Within r²SCAN, TlMgYCl6 (P312, #149) (remark: without LO-TO splitting) is found to have a top zone-centre optical mode of 287 cm^-1.

Experimentally, Mn (cubic) has a Young's modulus of 201 GPa. Experimentally, Mn (α, I-43m) has a shear modulus of 79.5 GPa. Mn (Fm-3m, #225) was studied in LDA, where its average DOS within approximately ±0.4 eV of the Fermi level equals 1.419 states/eV per atom, its Voigt–Reuss–Hill shear modulus equals 149.2 GPa, its Young's modulus E in the Hill approximation equals 389.4 GPa, its C11 equals 464.0 GPa, its C12 equals 268.3 GPa and its C44 equals 197.9 GPa.

Within GGA-PBEsol, Mg3VO4 (P2/c, #13) is found to have a lowest zone-center optical phonon frequency (negative if imaginary) of 126.3 cm^-1.

Cu2HgTe2 (Pmmn, #59) was studied in GGA-PBEsol, where its crystallographic density D_x equals 9.072 g/cm3, its average nearest-neighbor distance ⟨d_NN⟩ equals 2.642 Å, its a equals 3.856 Å, its lattice constant b equals 5.372 Å, its length of lattice vector c equals 10.30 Å and its average Cu-site bond length (6 nearest neighbors) equals 2.675 Å.

Within M06-2X, NaAg2ScCl6 (R-3, #148) is found to have a calculated bandgap energy of 7.67 eV.

Ca2La4In2SO (I4/mmm, #139) was studied in MACE-MPA-0 (machine-learned potential) (remark: doubtful: the cell and its end members may not have kept one structure), where its ΔH_mix relative to CaLa2InO (P4/mmm) and CaLa2InS (P4/mmm) equals 3.001 meV per atom.

Within GGA-PBEsol, IrO2 (P42/mnm, #136) (-1% uniaxial strain along [100]) is found to have an average DOS within approximately ±0.2 eV of the Fermi level of 0.474 states/eV per atom, an E_strain of 0.308 meV per atom and a σ_uniaxial (tensile > 0) of -0.953 GPa.

Within r²SCAN, TiTa4 (R-3m, #166) is found to have a product of resistivity and electron mean free path along the c direction of 6.342 10⁻¹⁶ Ω m².